CH3CH2I adsorbed on Rh(111) precovered with 2.5 Me-amd per nm², 1.57 nm² cell, Me-amd: N,N'-dimethylacetamidinate
functional: rev-vdW-DF2
remark: this method missed its lab check on clean surfaces; the clean surface's cell may differ in width
change in adsorption energy from the clean surface (positive if weaker): 0.31 eV

amorphous SiO2 with 4.1 Si-CH3 per nm², C atom (in C12H28HfO4; bonded to 3 H and C; one of 8 alike) of reacted Hf(OiPr)4 (split into C9H21HfO3 (on O) and C3H7O (on Si)), coverage 0.34 per nm²
functional: r²SCAN+rVV10
remark: one small patch, and a learned potential made the glass; other products may be lower
bond length C-H: 1.09 Å
bond length C-C: 1.52 Å
height above the adsorbate-free surface's top heavy atom: 3.3 Å